Q: What does G0W0@ωB97X-D3(BJ)//ωB97X-D3(BJ) give for gaseous AuCl(PF3) (name: chloro(trifluorophosphine)gold) (remark: not checked against measurements)?
A: The vertical ionization energy from occupied level 13 (counted from the HOMO, degenerate levels as one) is 24.0 eV and the vertical ionization energy from occupied level 14 (counted from the HOMO, degenerate levels as one) is 39.8 eV.

Q: What does G0W0@ωB97X-D3(BJ)//ωB97X-D3(BJ) give for gaseous SeCl(NEt2) (name: chloro(diethylamido)selenium)?
A: The vertical ionization energy from occupied level 13 (counted from the HOMO, degenerate levels as one) is 16.4 eV, the vertical ionization energy from occupied level 14 (counted from the HOMO, degenerate levels as one) is 16.6 eV and the vertical ionization energy from occupied level 15 (counted from the HOMO, degenerate levels as one) is 18.9 eV.

Q: What does G0W0@ωB97X-D3(BJ)//ωB97X-D3(BJ) give for gaseous SiMe2(CF3) (name: dimethyl(trifluoromethyl)silicon) (remark: not checked against measurements)?
A: The vertical ionization energy from occupied level 13 (counted from the HOMO, degenerate levels as one) is 15.5 eV, the vertical ionization energy from occupied level 14 (counted from the HOMO, degenerate levels as one) is 16.0 eV, the vertical ionization energy from occupied level 15 (counted from the HOMO, degenerate levels as one) is 16.4 eV, the vertical ionization energy from occupied level 16 (counted from the HOMO, degenerate levels as one) is 19.4 eV, the vertical ionization energy from occupied level 17 (counted from the HOMO, degenerate levels as one) is 19.6 eV and the vertical ionization energy from occupied level 18 (counted from the HOMO, degenerate levels as one) is 22.8 eV.

Task: estimate the G0W0@ωB97X-D3(BJ)//ωB97X-D3(BJ) result for gaseous SeO2(OH) (name: hydroxodioxoselenium) (remark: not checked against measurements).
Answer: vertical ionization energy from occupied level 13 (counted from the HOMO, degenerate levels as one) 16.5 eV, vertical ionization energy from occupied level 14 (counted from the HOMO, degenerate levels as one) 18.3 eV, vertical ionization energy from occupied level 15 (counted from the HOMO, degenerate levels as one) 21.6 eV, vertical ionization energy from occupied level 16 (counted from the HOMO, degenerate levels as one) 22.2 eV, vertical ionization energy from occupied level 17 (counted from the HOMO, degenerate levels as one) 30.1 eV and vertical ionization energy from occupied level 18 (counted from the HOMO, degenerate levels as one) 30.9 eV

Q: What does G0W0@ωB97X-D3(BJ)//ωB97X-D3(BJ) give for gaseous AlH(nPr) (name: hydrido(propyl)aluminium) (remark: not checked against measurements)?
A: The vertical ionization energy from occupied level 13 (counted from the HOMO, degenerate levels as one) is 22.0 eV and the vertical ionization energy from occupied level 14 (counted from the HOMO, degenerate levels as one) is 24.9 eV.

Task: estimate the G0W0@ωB97X-D3(BJ)//ωB97X-D3(BJ) result for gaseous ScPhCl2 (name: dichloro(phenyl)scandium) (remark: not checked against measurements).
Answer: vertical ionization energy from occupied level 13 (counted from the HOMO, degenerate levels as one) 16.1 eV, vertical ionization energy from occupied level 14 (counted from the HOMO, degenerate levels as one) 17.7 eV, vertical ionization energy from occupied level 15 (counted from the HOMO, degenerate levels as one) 19.8 eV, vertical ionization energy from occupied level 16 (counted from the HOMO, degenerate levels as one) 20.3 eV, vertical ionization energy from occupied level 17 (counted from the HOMO, degenerate levels as one) 23.8 eV and vertical ionization energy from occupied level 18 (counted from the HOMO, degenerate levels as one) 24.0 eV

Task: estimate the G0W0@ωB97X-D3(BJ)//ωB97X-D3(BJ) result for gaseous GeF4(thf) (name: tetrafluoro(tetrahydrofuran)germanium).
Answer: vertical ionization energy from occupied level 13 (counted from the HOMO, degenerate levels as one) 16.5 eV, vertical ionization energy from occupied level 14 (counted from the HOMO, degenerate levels as one) 17.0 eV, vertical ionization energy from occupied level 15 (counted from the HOMO, degenerate levels as one) 18.3 eV, vertical ionization energy from occupied level 16 (counted from the HOMO, degenerate levels as one) 18.4 eV and vertical ionization energy from occupied level 17 (counted from the HOMO, degenerate levels as one) 20.0 eV

Q: What does G0W0@ωB97X-D3(BJ)//ωB97X-D3(BJ) give for gaseous ClO2 (name: chlorine dioxide) (remark: not checked against measurements)?
A: The vertical ionization energy from occupied level 13 (counted from the HOMO, degenerate levels as one) is 32.4 eV, the vertical ionization energy from occupied level 14 (counted from the HOMO, degenerate levels as one) is 33.1 eV and the vertical ionization energy from occupied level 15 (counted from the HOMO, degenerate levels as one) is 36.6 eV.

Task: estimate the G0W0@ωB97X-D3(BJ)//ωB97X-D3(BJ) result for gaseous ZrCl2(NEt2) (name: dichloro(diethylamido)zirconium) (remark: not checked against measurements).
Answer: vertical ionization energy from occupied level 13 (counted from the HOMO, degenerate levels as one) 14.8 eV, vertical ionization energy from occupied level 14 (counted from the HOMO, degenerate levels as one) 16.2 eV, vertical ionization energy from occupied level 15 (counted from the HOMO, degenerate levels as one) 16.6 eV, vertical ionization energy from occupied level 16 (counted from the HOMO, degenerate levels as one) 19.5 eV, vertical ionization energy from occupied level 17 (counted from the HOMO, degenerate levels as one) 21.1 eV and vertical ionization energy from occupied level 18 (counted from the HOMO, degenerate levels as one) 23.3 eV

Q: What does G0W0@ωB97X-D3(BJ)//ωB97X-D3(BJ) give for gaseous HfCl4(NCMe) (name: (acetonitrile)tetrachlorohafnium) (remark: not checked against measurements)?
A: The vertical ionization energy from occupied level 13 (counted from the HOMO, degenerate levels as one) is 24.3 eV, the vertical ionization energy from occupied level 14 (counted from the HOMO, degenerate levels as one) is 26.4 eV and the vertical ionization energy from occupied level 15 (counted from the HOMO, degenerate levels as one) is 30.5 eV.

Q: What does G0W0@ωB97X-D3(BJ)//ωB97X-D3(BJ) give for gaseous Ru(CO)4(CNMe) (name: tetracarbonyl(methyl isocyanide)ruthenium) (remark: not checked against measurements)?
A: The vertical ionization energy from occupied level 13 (counted from the HOMO, degenerate levels as one) is 19.0 eV, the vertical ionization energy from occupied level 14 (counted from the HOMO, degenerate levels as one) is 25.6 eV, the vertical ionization energy from occupied level 15 (counted from the HOMO, degenerate levels as one) is 30.6 eV and the vertical ionization energy from occupied level 16 (counted from the HOMO, degenerate levels as one) is 34.2 eV.

Q: What does G0W0@ωB97X-D3(BJ)//ωB97X-D3(BJ) give for gaseous TiCl2(OtBu) (name: (tert-butoxo)dichlorotitanium) (remark: not checked against measurements)?
A: The vertical ionization energy from occupied level 13 (counted from the HOMO, degenerate levels as one) is 14.6 eV, the vertical ionization energy from occupied level 14 (counted from the HOMO, degenerate levels as one) is 16.0 eV, the vertical ionization energy from occupied level 15 (counted from the HOMO, degenerate levels as one) is 16.6 eV, the vertical ionization energy from occupied level 16 (counted from the HOMO, degenerate levels as one) is 19.1 eV, the vertical ionization energy from occupied level 17 (counted from the HOMO, degenerate levels as one) is 23.0 eV and the vertical ionization energy from occupied level 18 (counted from the HOMO, degenerate levels as one) is 24.0 eV.

Q: What does G0W0@ωB97X-D3(BJ)//ωB97X-D3(BJ) give for gaseous SiMe3(OiPr) (name: isopropoxytrimethylsilane)?
A: The vertical ionization energy from occupied level 13 (counted from the HOMO, degenerate levels as one) is 19.4 eV.

Task: estimate the G0W0@ωB97X-D3(BJ)//ωB97X-D3(BJ) result for gaseous Nb(NtBu)F3 (name: (tert-butylimido)trifluoroniobium) (remark: not checked against measurements).
Answer: vertical ionization energy from occupied level 13 (counted from the HOMO, degenerate levels as one) 18.2 eV, vertical ionization energy from occupied level 14 (counted from the HOMO, degenerate levels as one) 22.7 eV, vertical ionization energy from occupied level 15 (counted from the HOMO, degenerate levels as one) 23.2 eV, vertical ionization energy from occupied level 16 (counted from the HOMO, degenerate levels as one) 27.2 eV and vertical ionization energy from occupied level 17 (counted from the HOMO, degenerate levels as one) 35.5 eV

Q: What does G0W0@ωB97X-D3(BJ)//ωB97X-D3(BJ) give for gaseous NbF5(OMe2) (name: (dimethyl ether)pentafluoroniobium) (remark: not checked against measurements)?
A: The vertical ionization energy from occupied level 13 (counted from the HOMO, degenerate levels as one) is 17.3 eV, the vertical ionization energy from occupied level 14 (counted from the HOMO, degenerate levels as one) is 17.9 eV, the vertical ionization energy from occupied level 15 (counted from the HOMO, degenerate levels as one) is 17.9 eV, the vertical ionization energy from occupied level 16 (counted from the HOMO, degenerate levels as one) is 18.4 eV, the vertical ionization energy from occupied level 17 (counted from the HOMO, degenerate levels as one) is 22.8 eV and the vertical ionization energy from occupied level 18 (counted from the HOMO, degenerate levels as one) is 24.9 eV.

Q: What does G0W0@ωB97X-D3(BJ)//ωB97X-D3(BJ) give for gaseous Cr(CO)5(NCMe) (name: (acetonitrile)pentacarbonylchromium) (remark: not checked against measurements)?
A: The vertical ionization energy from occupied level 13 (counted from the HOMO, degenerate levels as one) is 18.2 eV, the vertical ionization energy from occupied level 14 (counted from the HOMO, degenerate levels as one) is 18.3 eV, the vertical ionization energy from occupied level 15 (counted from the HOMO, degenerate levels as one) is 19.0 eV, the vertical ionization energy from occupied level 16 (counted from the HOMO, degenerate levels as one) is 25.8 eV, the vertical ionization energy from occupied level 17 (counted from the HOMO, degenerate levels as one) is 29.7 eV and the vertical ionization energy from occupied level 18 (counted from the HOMO, degenerate levels as one) is 33.8 eV.

Q: What does G0W0@ωB97X-D3(BJ)//ωB97X-D3(BJ) give for gaseous Ta(iPr)Cl4 (name: tetrachloro(isopropyl)tantalum) (remark: not checked against measurements)?
A: The vertical ionization energy from occupied level 13 (counted from the HOMO, degenerate levels as one) is 14.6 eV, the vertical ionization energy from occupied level 14 (counted from the HOMO, degenerate levels as one) is 15.6 eV, the vertical ionization energy from occupied level 15 (counted from the HOMO, degenerate levels as one) is 16.1 eV, the vertical ionization energy from occupied level 16 (counted from the HOMO, degenerate levels as one) is 19.6 eV, the vertical ionization energy from occupied level 17 (counted from the HOMO, degenerate levels as one) is 22.8 eV and the vertical ionization energy from occupied level 18 (counted from the HOMO, degenerate levels as one) is 24.5 eV.

Task: estimate the G0W0@ωB97X-D3(BJ)//ωB97X-D3(BJ) result for gaseous TaCl4(StBu) (name: (tert-butanethiolato)tetrachlorotantalum) (remark: not checked against measurements).
Answer: vertical ionization energy from occupied level 13 (counted from the HOMO, degenerate levels as one) 14.0 eV, vertical ionization energy from occupied level 14 (counted from the HOMO, degenerate levels as one) 14.3 eV, vertical ionization energy from occupied level 15 (counted from the HOMO, degenerate levels as one) 14.4 eV, vertical ionization energy from occupied level 16 (counted from the HOMO, degenerate levels as one) 15.7 eV, vertical ionization energy from occupied level 17 (counted from the HOMO, degenerate levels as one) 16.1 eV and vertical ionization energy from occupied level 18 (counted from the HOMO, degenerate levels as one) 18.4 eV

Task: estimate the G0W0@ωB97X-D3(BJ)//ωB97X-D3(BJ) result for gaseous PdCp (name: (cyclopentadienyl)palladium) (remark: not checked against measurements; a structure keeps a stray imaginary mode).
Answer: vertical ionization energy from occupied level 13 (counted from the HOMO, degenerate levels as one) 13.1 eV, vertical ionization energy from occupied level 14 (counted from the HOMO, degenerate levels as one) 13.4 eV, vertical ionization energy from occupied level 15 (counted from the HOMO, degenerate levels as one) 13.7 eV, vertical ionization energy from occupied level 16 (counted from the HOMO, degenerate levels as one) 17.3 eV, vertical ionization energy from occupied level 17 (counted from the HOMO, degenerate levels as one) 17.7 eV and vertical ionization energy from occupied level 18 (counted from the HOMO, degenerate levels as one) 22.2 eV

Q: What does G0W0@ωB97X-D3(BJ)//ωB97X-D3(BJ) give for gaseous CoCp (name: (cyclopentadienyl)cobalt) (remark: not checked against measurements)?
A: The vertical ionization energy from occupied level 13 (counted from the HOMO, degenerate levels as one) is 17.6 eV, the vertical ionization energy from occupied level 14 (counted from the HOMO, degenerate levels as one) is 22.0 eV and the vertical ionization energy from occupied level 15 (counted from the HOMO, degenerate levels as one) is 26.5 eV.

Task: estimate the G0W0@ωB97X-D3(BJ)//ωB97X-D3(BJ) result for gaseous TiCl3(StBu) (name: (tert-butanethiolato)trichlorotitanium) (remark: not checked against measurements).
Answer: vertical ionization energy from occupied level 13 (counted from the HOMO, degenerate levels as one) 14.4 eV, vertical ionization energy from occupied level 14 (counted from the HOMO, degenerate levels as one) 15.8 eV, vertical ionization energy from occupied level 15 (counted from the HOMO, degenerate levels as one) 18.3 eV, vertical ionization energy from occupied level 16 (counted from the HOMO, degenerate levels as one) 22.1 eV, vertical ionization energy from occupied level 17 (counted from the HOMO, degenerate levels as one) 22.7 eV and vertical ionization energy from occupied level 18 (counted from the HOMO, degenerate levels as one) 22.8 eV

Q: What does G0W0@ωB97X-D3(BJ)//ωB97X-D3(BJ) give for gaseous V(CF3)Cl3 (name: trichloro(trifluoromethyl)vanadium) (remark: not checked against measurements)?
A: The vertical ionization energy from occupied level 13 (counted from the HOMO, degenerate levels as one) is 14.5 eV, the vertical ionization energy from occupied level 14 (counted from the HOMO, degenerate levels as one) is 15.4 eV, the vertical ionization energy from occupied level 15 (counted from the HOMO, degenerate levels as one) is 16.0 eV, the vertical ionization energy from occupied level 16 (counted from the HOMO, degenerate levels as one) is 17.0 eV, the vertical ionization energy from occupied level 17 (counted from the HOMO, degenerate levels as one) is 19.4 eV and the vertical ionization energy from occupied level 18 (counted from the HOMO, degenerate levels as one) is 20.3 eV.